Simulation summary

We ran DFT (LDA) on trigonal Zn<sub>3</sub>Si<sub>2</sub>GeN<sub>6</sub> (space group No. 157) (remark: doubtful: it includes the strain energy of another functional's geometry) and found that its E<sub>f</sub> is -0.66 eV atom⁻¹.

We ran MACE-MPA-0 (machine-learned potential) on Ba2ZrSnO6 (space group Fm-3m) and found that its E<sub>f</sub> is -2.88 eV atom⁻¹.

When tetragonal Zr<sub>2</sub>GeSiO<sub>8</sub> (space group No. 82) is calculated with DFT (PBEsol) (remark: doubtful: it includes the strain energy of another functional's geometry), the E<sub>f</sub> is -2.89 eV atom⁻¹.

We ran r2SCAN+rVV10 on monoclinic Mo<sub>2</sub>Te<sub>3</sub>S (space group No. 8) and found that its E<sub>f</sub> is -0.47 eV atom⁻¹.

We ran DFT (PBEsol) on tetragonal AgTlI<sub>2</sub> (space group No. 140) and found that its E<sub>f</sub> is -0.55 eV atom⁻¹.

We ran DFT (LDA) on monoclinic MnCdV<sub>2</sub>O<sub>7</sub> (space group No. 5) (remark: not the ground state) and found that its E<sub>f</sub> is -2.21 eV atom⁻¹.

When an atomically thin sheet of monoclinic Ge<sub>3</sub>Si<sub>3</sub>P<sub>4</sub>As<sub>2</sub> (space group No. 8) (1-layer) is calculated with PBE+D3(BJ), the E<sub>f</sub> is 0.03 eV atom⁻¹.

We ran PET-OMat-S (machine-learned potential) on Ge3Si7 (space group Imm2) and found that its E<sub>f</sub> is 0.02 eV atom⁻¹.

When tetragonal SnSi<sub>5</sub> (space group No. 119) is calculated with PET-MAD-S 1.6 (machine-learned potential), the E<sub>f</sub> is 0.09 eV atom⁻¹.

When tetragonal PbRuO<sub>4</sub> (space group No. 113) is calculated with DFT (PBEsol), the E<sub>f</sub> is -1.03 eV atom⁻¹.

When orthorhombic CuNi<sub>3</sub>Sn<sub>2</sub> (space group No. 71) is calculated with DFT (PBEsol) (remark: doubtful: it includes the strain energy of another functional's geometry), the E<sub>f</sub> is -0.08 eV atom⁻¹.

When trigonal WMo<sub>3</sub>N<sub>4</sub> (space group No. 164) is calculated with PET-MAD-S 1.6 (machine-learned potential), the E<sub>f</sub> is -0.44 eV atom⁻¹.

We ran MACE-MPA-0 (machine-learned potential) on ScGaInAlO6 (space group Cm) and found that its E<sub>f</sub> is -2.64 eV atom⁻¹.

When monoclinic NbW<sub>3</sub>Se<sub>7</sub>S (space group No. 6) is calculated with rev-vdW-DF2, the E<sub>f</sub> is -0.57 eV atom⁻¹.

We ran PW91 on monoclinic Ba<sub>4</sub>Zn<sub>3</sub>CdO<sub>4</sub>Se<sub>4</sub> (space group No. 6) (remark: doubtful: it includes the strain energy of another functional's geometry) and found that its E<sub>f</sub> is -1.73 eV atom⁻¹.

When trigonal PtSeTe (space group No. 156) is calculated with DFT (PBE), the E<sub>f</sub> is -0.38 eV atom⁻¹.